[detailed balance with unit sticking on rev-vdW-DF2] RuCp2 adsorbed on Ru(10-15) (remark: this method missed its lab check on binding energies; some starts fell apart, so it may be short-lived): log10 of the rate constant for desorption in s⁻¹ at 200 °C = -21.0, log10 of the rate constant for desorption in s⁻¹ at 300 °C = -14.5, log10 of the rate constant for desorption in s⁻¹ at 400 °C = -9.9
[detailed balance with unit sticking on optB88-vdW//rev-vdW-DF2] AlH₂I* on Mo(110) (remark: the same calculation in rev-vdW-DF2 missed its lab check on binding energies; a bond is so stretched that an adsorbate may be little more than its pieces): log10 of the rate constant for desorption in s⁻¹ at 200 °C = -21.1, log10 of the rate constant for desorption in s⁻¹ at 300 °C = -14.5, log10 of the rate constant for desorption in s⁻¹ at 400 °C = -10.0
[detailed balance with unit sticking on r²SCAN+rVV10//rev-vdW-DF2] CH₃I adsorbed on the silicon-terminated (021) face of the C49 polymorph of TiSi₂ (a axis shortest, b axis longest) (remark: the same calculation in rev-vdW-DF2 missed its lab check on binding energies): log10 of the rate constant for desorption in s⁻¹ at 200 °C = 10.0, log10 of the rate constant for desorption in s⁻¹ at 300 °C = 10.9, log10 of the rate constant for desorption in s⁻¹ at 400 °C = 11.4